Computed values

We ran B3LYP-D4/C-PCM with no outer waters on [Ru(C2O4)(OH)(H2O)3]⁻ dissolved in water (octahedral, singlet, ligand bound by 2 carboxyl O; ligand, in any protonation state: oxalate) and found that its ruthenium–carboxyl oxygen bond length is 2.088 angstrom, its Ru–OH distance is 2.073 angstrom, its shortest ruthenium–water bond length is 2.177 angstrom and its length of the longest ruthenium–water bond is 2.212 angstrom.